Calculated properties

Ga3Tb5 [I4/mcm, No. 140] by r²SCAN → DOS at the Fermi level 0.73 per eV per atom
Bi2PdRhBa [P21/m, No. 11] by r²SCAN+rVV10 → DOS at the Fermi level 0.61 per eV per atom